compound & space group & case & functional & direction-averaged hole mass mh (harmonic mean) [m0] \\
\hline
ordered MgS₀.₅Se₀.₃₇₅Te₀.₁₂₅ & P3m1 & +2.25% isotropic strain within the (0001) plane & LDA & 0.466 \\